Computed values

[HISS] a Si dangling bond (backed by one Ge, one O and one Si) with P in place of the Si near the interface of HfO2/SiO2 on Si0.5Ge0.5(001) strained to Si, 0.4 Å into the Si0.5Ge0.5 from interface 4, the lower (001) face of Si0.5Ge0.5 against SiO2 (remark: one site in one model; not checked against measurements): passivation reaction energy (negative if exothermic) exchanging atoms with black P and Si (Fermi level at mid-gap of Si0.5Ge0.5) = -0.37 eV